First-principles data

| compound | space group | theory | remark | K0 [GPa] |
|---|---|---|---|---|
| In2SnO5 | Cmcm | PBEsol | - | 150 |
| Sc4IrCoNi2 | R-3m | MACE-MPA-0 (machine-learned potential) | - | 127 |
| Zr₃NbTa₂Au₄ | Amm2, orthorhombic | PET-MAD-S 1.6 (machine-learned potential) | - | 132 |
| Sc4As2PSe | P4/mmm | r2SCAN | - | 95 |
| YZn₂Ge₂ | Cmcm, orthorhombic | PBEsol | - | 85 |
| RuSnPb | Ima2, orthorhombic | HSE06 | - | 120 |
| Cd2Hg4Zn6Te5Se7 | C2 | MACE-MPA-0 (machine-learned potential) | - | 44 |
| Y4Ni3PdSi2 | Cm | PET-OMat-S (machine-learned potential) | - | 97 |
| AuAg4In | C2/m | PBEsol | - | 118 |
| Zr₆Ga₂P | P6̄2m, hexagonal | PET-OMat-S (machine-learned potential) | - | 113 |
| Hf₃PtS₈ | P2/m, monoclinic | MACE-MPA-0+D3(BJ) (machine-learned potential) | - | 43 |
| NiNbO₄ | C2/m, monoclinic | PBEsol | - | 174 |
| Cd2SPo | I-42d | PET-MAD-S 1.6 (machine-learned potential) | - | 46 |
| Hf2Si | P-62m | PET-MAD-S 1.6 (machine-learned potential) | - | 129 |
| SrPtAuAl₅ | Imm2, orthorhombic | PET-OMAD-S (machine-learned potential) | - | 84 |
| Ta₄Pd | Fmmm, orthorhombic | PET-OMat-S (machine-learned potential) | - | 191 |
| IrCo₇Ni₂ | C2/m, monoclinic | MACE-MPA-0 (machine-learned potential) | - | 217 |
| Co6ZnCd2Si3 | Cmmm | PBEsol | doubtful: it relaxed to a cell whose proportions differ from the given one's by over 8% | 186 |
| Ir₂CuZn₃ | P2/m, monoclinic | PBEsol | doubtful: it relaxed to a cell whose proportions differ from the given one's by over 8% | 198 |
| NiPo | P63/mmc | PBEsol | - | 105 |
| Ga₄Al₂PBi₄Sb | P1, triclinic | PET-OMat-S (machine-learned potential) | - | 41 |
| MgScGaSe4 | P222 | r2SCAN | - | 37 |
| Nb₃Se₂ | I4/mmm, tetragonal | LDA | - | 79 |
| Sc₃URe₈ | P3m1, trigonal | MACE-MPA-0 (machine-learned potential) | - | 247 |
| CoPt₆Ni₅ | Cmmm, orthorhombic | PET-OMat-S (machine-learned potential) | - | 206 |
| SrTaNO₂ | I4cm, tetragonal | MACE-MPA-0+D3(BJ) (machine-learned potential) | - | 166 |
| TaCrAlC | P-6m2 | PBEsol | - | 187 |
| ordered K₁.₅Na₁.₅Bi | P3m1, trigonal | PET-OMat-S (machine-learned potential) | - | 13 |
| ordered Hf₁.₅Zr₀.₅Co | Pmc2₁, orthorhombic | PBEsol | - | 140 |
| GaAl₃As₃Sb | P3m1, trigonal | PBEsol | - | 65 |
| Cd6S2Se3Te | P31m | MACE-MPA-0 (machine-learned potential) | - | 42 |
| Mg₄GaSn | P4/mmm, tetragonal | r2SCAN | - | 46 |